First-principles data

1. ordered Mg0.5Zn0.5Te (1 0 0) surface (Pnma, No. 62), 11.2 Å film: HLE16 electron affinity (EA) 4.76 eV
2. trigonal barium disilicide (P-3m1, No. 164), tantalum dopant on a barium site, 11.1% Ta: HSE06 hybrid DFT average DOS within approximately ±0.4 eV of the Fermi level 0.304 states/eV per atom